Calculations on Fe1 La2 Si2 Tc1 (space group P-4m2, no. 115) with DFT-r2SCAN yield a volume of 21.2 Å³/atom.
With DFT-r2SCAN, we obtain for Sr2NbO4 (space group I4/mmm) an incompressibility of 141 GPa.
Calculations on half-Heusler TiPtGe with an optimally tuned hybrid with spin-orbit coupling yield a calculated E_gap of 1.27 eV.
Calculations on tetradymite-type Bi2Te2Se with r2SCAN+D4 yield a G-modulus of 17 GPa and a Young's modulus of elasticity of 42 GPa.
With r2SCAN+rVV10, we obtain for Nb2 O4 Sr1 (space group Pbcm, no. 57) an enthalpy of formation of -2.94 eV/atom.
With PBE0, of the electrons alone, at long wavelengths, we obtain for BaO3 (space group Aea2) an optical birefringence of 0.072 and a refractive index n of 1.659.
Calculations on RbF·H2O (space group Pnma, no. 62) with DFT-HSE06 yield a calculated E_gap of 7.60 eV.
With DFT-r2SCAN, we obtain for Fe3 Mn1 Zr2 (space group R-3m, no. 166) a D_calc of 7.41 g/cc, an energy above the convex hull of competing phases of 6 meV atom⁻¹, a cohesive energy of the solid of 4.95 eV/atom and an electronic density of states at the Fermi level N(E_F) of 0.33 per eV per atom.
Calculations on chalcopyrite magnesium silicon arsenide with AMSET without the carriers' screening of phonons (r2SCAN's bands fitted to HSE06's, with spin-orbit coupling) yield a relative contribution of polar optical phonons to hole scattering in the pure crystal at 600 K of 92 %, an AMSET peak σS² along the most favorable axis divided by σS² along the least favorable axis at equal p-type doping and 600 K of 1.2, a peak thermoelectric power factor (PF) for holes along the most favorable axis calculated with AMSET at 600 K of 19.9 μW/(cm K²), an AMSET-predicted p-type electrical conductivity at a carrier density of 10¹⁹ cm⁻³ and T = 600 K of 60 S/cm and an AMSET carrier mobility at a p-type doping level of 10¹⁹ cm⁻³ and T = 600 K of 37 cm²/(V s).
With DFT-r2SCAN, we obtain for AgHg2BS4 (space group Pmn21) a calculated direct band gap of 0.99 eV.
With G0W0@r2SCAN, we obtain for Bi2 Sr1 (space group P21/m, no. 11) an excited-electron lifetime at 2 eV from one-shot GW of 7.4 fs, a λ_IMFP of electrons at an energy of 2 eV (G0W0) of 4.8 nm, a λ_IMFP of electrons at an energy of 5 eV (G0W0) of 1.2 nm, a quasihole lifetime at 2 eV from one-shot GW of 7.4 fs and an inelastic mean free path (IMFP) of 2 eV holes from G₀W₀ of 3.4 nm.
Calculations on nickel(II) arsenate (space group Cmce, no. 64) with Boltzmann equation in r2SCAN+U yield a wave-like tunneling fraction of the lattice thermal conductivity at 300 K from the Boltzmann transport equation with r2SCAN+U of 2.95 % and a mean relative phonon linewidth at 300 K (r2SCAN+U) of 1.3 %.
With r2SCAN+rVV10, we obtain for the (0001) C2 Y3 surface (space group P-3m1, no. 164) an E_vac − E_F of 3.67 eV.
With DFT-r2SCAN, we obtain for the (102) Hf1 Hg6 surface (space group P4/mmm, no. 123) (remark: perhaps lowered by a distortion) a surface energy of 0.42 J/m2.
With DFT-r2SCAN, we obtain for Ca2 P3 Pd6 (space group P-62m, no. 189) a G-modulus of 44 GPa and a Young's modulus of elasticity of 117 GPa.
Calculations on Ca4 La1 Te5 (space group I4/m, no. 87) with r2SCAN, for the best-conducting or the mean polarisation yield a photon energy at which the interband ε_2 reaches 1 for the best-conducting or the mean polarization of 0.45 eV and a lowest plasmon energy ħω_p (highest-conductivity or averaged polarization) of 0.98 eV.